Calculated properties

Calculations on Cl$_\text{I}$ in Rb$_3$OI (Pm$\bar{3}$m) (sublattice concentration 1/7) with DFT-HSE06 (remark: doubtful: it includes the strain energy of another functional's geometry) yield a substitution energy E$_{sub}$ of -0.42 eV.

Calculations on Bi$_\text{Ge}$ in wurtz-stannite Ag$_2$CdGeS$_4$ (sublattice concentration 1/4) with PET-OMat-S (machine-learned potential) yield a substitution energy E$_{sub}$ of 1.28 eV.

With DFT-r2SCAN, we obtain for Sn$_\text{Al}$ (11-fold site) in Pt$_2$Al$_3$ (P$\bar{3}$m1) (sublattice concentration 1/27) a substitution energy E$_{sub}$ of 1.47 eV.

Calculations on Ga$_\text{Au}$ in CaAu$_2$In (Fm$\bar{3}$m) (sublattice concentration 1/16) with DFT-HSE06 (remark: doubtful) yield a substitution energy E$_{sub}$ of 0.65 eV.

Calculations on P$_\text{S}$ (5-fold site) in Mn$_2$SnS$_4$ (Cmmm) (sublattice concentration 1/16) with PET-OMat-S (machine-learned potential) yield a substitution energy E$_{sub}$ of 1.02 eV.

With r2SCAN+rVV10, we obtain for Bi substituting for Ir in Sc2Ir2O7 (Fd-3m) (1 in 8) (remark: doubtful: it includes the strain energy of another functional's geometry) a substitution energy E$_{sub}$ of 0.05 eV.

Calculations on As$_\text{Sb}$ (5-fold site) in La$_2$Pd$_4$AgSb$_3$ (C222) (sublattice concentration 1/9) with DFT-r2SCAN yield a substitution energy E$_{sub}$ of -0.10 eV.

With DFT-PBEsol, we obtain for In$_\text{Ge}$ (next to 1 Ge and 3 Sn) in Sn$_5$Ge$_5$Si$_2$ (Pm) (sublattice concentration 1/10) a substitution energy E$_{sub}$ of 0.53 eV.

With DFT-PBEsol, we obtain for Fe$_\text{Ru}$ in WRuNi$_2$ (I$\bar{4}$m2) (sublattice concentration 1/8) a substitution energy E$_{sub}$ of 0.16 eV.

With r2SCAN+SOC, we obtain for Pb$_\text{Al}$ (next to 2 Al and 6 Au) in La$_2$Au$_7$Al$_3$ (P2/m) (sublattice concentration 1/6) a substitution energy E$_{sub}$ of 1.00 eV.

With DFT-HSE06, we obtain for Mn$_\text{Co}$ in Sc$_3$Co$_2$Ga (P4/mmm) (sublattice concentration 1/8) (remark: doubtful) a substitution energy E$_{sub}$ of 1.12 eV.

Calculations on Mo$_\text{Sn}$ in L12 Pd$_3$Sn (Pm$\bar{3}$m) (sublattice concentration 1/8) with r2SCAN-L yield a substitution energy E$_{sub}$ of 2.28 eV.

Calculations on Ge substituting for Si in YPt2Si (Pnma) (1 in 8) with r2SCAN+SOC (remark: doubtful: it includes the strain energy of another functional's geometry) yield a substitution energy E$_{sub}$ of 0.58 eV.

With PET-OMat-S (machine-learned potential), we obtain for the point defect Bi_Se in tetragonal BeAg2GeSe4 (#82) (1 in 16) a substitution energy E$_{sub}$ of 1.86 eV.

With DFT-r2SCAN, we obtain for Co substituting for Cu in L12 AuCu3 (Pm-3m) (1 in 24) a substitution energy E$_{sub}$ of 0.58 eV.

Calculations on Mn substituting for Mg in orthorhombic MgSiN2 (Pna21) (1 in 8) with TPSS (remark: doubtful: it includes the strain energy of another functional's geometry) yield a substitution energy E$_{sub}$ of 2.10 eV.

Calculations on Cl$_\text{S}$ in Li$_2$CuAsS$_4$ (I$\bar{4}$2m) (sublattice concentration 1/20) with DFT-HSE06 yield a substitution energy E$_{sub}$ of -0.39 eV.

With optB88-vdW, we obtain for Ti$_\text{Hf}$ in Hf$_6$CN (P$\bar{3}$1c) (sublattice concentration 1/24) (remark: doubtful: it includes the strain energy of another functional's geometry) a substitution energy E$_{sub}$ of 0.11 eV.

Calculations on Fe$_\text{Co}$ in PdCoGe (P$\bar{6}$2m) (sublattice concentration 1/9) with DFT-r2SCAN (remark: not the ground state; doubtful: the cells may differ in a second way, such as a distortion that only some of them made, so their differences needn't come from the stated change) yield a substitution energy E$_{sub}$ of -0.38 eV.

With DFT-HSE06, we obtain for Fe$_\text{Cu}$ (next to 7 Cu, 2 Ni and 3 Zn) in NiCu$_7$Zn$_4$ (P$\bar{1}$) (sublattice concentration 1/14) (remark: doubtful: it includes the strain energy of another functional's geometry) a substitution energy E$_{sub}$ of 0.21 eV.

With DFT-PBEsol, we obtain for In$_\text{Al}$ in Ti$_3$ZnAl (C2/c) (sublattice concentration 1/6) a substitution energy E$_{sub}$ of 0.35 eV.

With DFT-PBEsol, we obtain for Zn substituting for Al (8-fold site) in RuRh2Al3 (P4/mmm) (1 in 12) a substitution energy E$_{sub}$ of 1.32 eV.

Calculations on Ge$_\text{In}$ (next to 3 As and 1 P) in In$_2$Al$_4$P$_3$As$_3$ (P3m1) (sublattice concentration 1/8) with DFT-r2SCAN yield a substitution energy E$_{sub}$ of 1.26 eV.

Calculations on I substituting for Se (site 2 of 3) in TaWSSe3 (P-3m1) (1 in 18) with optB88-vdW (remark: doubtful: it includes the strain energy of another functional's geometry) yield a substitution energy E$_{sub}$ of 0.33 eV.